Simulation summary

rhombohedral Pb2ZnTeO6(01-12) (#148) by the study of adsorption in HSE06 (starting from r²SCAN's structures) => HSE06 adsorption energy of H -0.01 eV